Q: What does HSE06 give for Ga2TeS (P3m1, #156)?
A: The calculated band gap is 1.33 eV.

Q: What does DD-RSH-CAM with spin-orbit coupling give for 2H delafossite copper aluminum oxide?
A: The calculated band gap is 4.33 eV.